Calculated properties

1. elementary step SiHCl3* → SiCl3* + H* on the Si termination of NbSi2(10-12) at 9.1 nm⁻² Cl precoverage, A = 1.53 nm²: r²SCAN+rVV10//rev-vdW-DF2 (remark: the same calculation in rev-vdW-DF2 missed its lab check on clean surfaces' barriers; the layer has a lower arrangement that the search missed; the surface itself rearranges; counts from the reactant's rearranged layer; the top may be too high, as its layer is in a higher form than the reactant's; the search may have missed a lower arrangement of the layer; may include a further rebuilding of the surface) saddle-point energy with respect to the gaseous reactant 1.51 eV
2. one Cs atom on free-standing monolayer 1T-TiS2 with two S vacancies, one in each face and as close as they can be, where it lands: r²SCAN+rVV10 Q_B(Cs) 0.89 e, minimum Cs–S distance 3.70 Å, minimum Cs–Ti distance 4.07 Å
3. cleavage of Si-O in Si(C6H5)(OH)2-OSiH3 by F⁻ in water, Si(C6H5)(OH)2-OSiH3 being a cluster model of either a low-k film or a silane monolayer, plus 3 explicit H2O, etchant conc. 1 M, proceeding associatively: PBE0-D3(BJ)/SMD//B3LYP-D4 (remark: this method missed its lab check; the change with temperature is unreliable) lg(k/s⁻¹) per bond from Eyring theory at 80 °C and c(etchant) = 1 mol/L 1.9
4. Co atom inserted into amorphous In2O3, defect charge +3, E_F at mid-gap, mean over cells (lowest-energy site in each): r²SCAN+rVV10 on r²SCAN geometries (remark: not checked against measurements; a learned potential made the glass) solution energy with bulk cobalt as the reference state -2.83 eV, solution energy (atomic Co reference) -7.72 eV
5. Ir(C2H4)2Cp adsorbed on Ir(211) precovered with 7.7 NH per nm², A = 1.82 nm²: r²SCAN+rVV10//rev-vdW-DF2 (remark: the same calculation in rev-vdW-DF2 missed its lab check on clean surfaces) formation energy (against Ir(C2H4)2Cp(g)) -1.78 eV, ΔΔE_ads vs. clean surface (positive = weaker binding) 3.85 eV
6. cubic BAs in F-43m, #216, S_i diffusion, path: the lowest for long-range travel, charge 0: r2SCAN (remark: an unconfirmed saddle; not checked against measurements) barrier height for migration 1.00 eV, migration volume ΔV_m = ∂E_m/∂P 2.8 Å^3, lowest slope of migration energy vs. tensile biaxial strain in the (001) plane among hop orientations -53 meV/%, maximum ∂E_m/∂ε_biax over orientations, (001) plane, tensile strain positive -8 meV/%, smallest signed change in migration barrier per unit tensile strain over all orientations, uniaxial stress along [110] -160 meV/%, maximum strain derivative of the migration barrier over orientations, uniaxial stress along [110] (tensile strain positive) 152 meV/%
7. amorphous InGaZnO_x (In/Ga/Zn molar ratio 3/2/1), Ga atom (bonded to 4 O; 2.85 Å from the defect) at interstitial H (charge -1; as a hydroxyl; nearest metals In at 2.6 Å, Ga at 2.6 Å, In at 2.6 Å, In at 2.6 Å and Ga at 2.9 Å): HSE06 on r²SCAN geometries (remark: such values missed their lab check; a learned potential made the glass; it may ionize in a larger cell; metals trap two of the electrons, and in HSE06 such forms are almost never as stable as charge +1; the sign means little, as η is near 1) C_Q (e²qQ/h) of ⁷¹Ga 19.5 MHz
8. amorphous InGaZnO_x (In/Ga/Zn molar ratio 2/1/1), In atom (bonded to 5 O; 3.65 Å from the defect) at an O vacancy with one H 2.3 Å away (charge -1; as H on metal; the missing O was bonded to 1 In and 2 Ga; the metals nearest to the vacant site are Ga at 1.7 Å, In at 1.7 Å, Ga at 2.2 Å, Zn at 3.2 Å and In at 3.2 Å): r2SCAN (remark: not checked against measurements; a learned potential made the glass; it may ionize in a larger cell; metals trap two of the electrons, and in HSE06 such forms are almost never as stable as charge +1; without the cell's charged background, about 0.2 eV higher per unit of positive charge; with the core hole its sign may differ) initial-state In 1s binding energy relative to the average for indium in the defect-free film 0.29 eV, initial-state ΔBE(In 1s) vs. the same atom without the defect 0.06 eV
9. Si in Fd-3m, interstitial Ta at the perfect screw dislocation, Burgers vector 1/2⟨110⟩, line along ⟨110⟩, core structure: glide set, reconstructed with a double period, one defect per 15.4 Å of line: HSE06 on r²SCAN geometries (remark: the same calculation in r2SCAN missed its lab check) defect–dislocation binding energy at E_F = E_V + 0.22 eV, positive for attraction 1.04 eV, defect–dislocation binding energy at E_F = E_V + 0.95 eV, positive for attraction 1.57 eV
10. bare RuAl(110), ordered monolayer of the phosphonic acid C11H23O3P (R-PO(OH)2 → RPO3H* + ½ H2, R = undec-10-enyl): r²SCAN+rVV10 on rev-vdW-DF2 geometries (remark: this kind of calculation missed its lab check; r2SCAN+rVV10's magnetism here may be an artefact) preferred areal density based on per-molecule energy (3.19 versus 3.99) 3.19 molecules/nm²
11. ZnSe:Cl (F-43m, [Cl] = 1.4×10²¹ cm⁻³, 6.25% of the Se sublattice), neutral dopants in a periodic supercell, undoped r2SCAN lattice parameters, without SOC: LAK on r²SCAN geometries (remark: not checked against measurements) Fermi energy referenced to the CBM (RBA, dopant-free host, same electron density) 1.238 eV, DOS at the Fermi level in the rigid-band approximation (undoped host, same electron density) 6.2e+21 per eV per cm³
12. BAs (F-43m) with C on 6.25% of the As sites (2.3×10²¹ cm⁻³), periodic array of neutral dopants, at the undoped r2SCAN lattice, no spin-orbit coupling: TASK on r²SCAN geometries (remark: the same calculation in HSE06 missed its lab check) m*_opt (holes) 0.351 m_e, unscreened free-carrier plasma energy 3.00 eV